Simulation summary

Crystal  System  Functional  Remark  Result
the gas-phase reaction Rh(EtCp)(CO)2 + NH3 → Rh(NH2)(CO)2 + EtCpH  -  PBE0-D3(BJ)  not checked against measurements  ΔrH(298 K) 181.7 kJ/mol; ΔrS(298 K, 1 bar) 40 J/(mol K)
gas-phase reaction Mo(MeCp)(CO)(NO) + SiH3OH → MoH(OSiH3)(MeCp)(CO)(NO)  second reactant: a molecular model of a lone silanol, in its smallest model; surface modeled: silica  PW6B95-D3(BJ)//ωB97X-D3(BJ)  not checked against measurements  reaction enthalpy ΔHr (298 K) -103.9 kJ/mol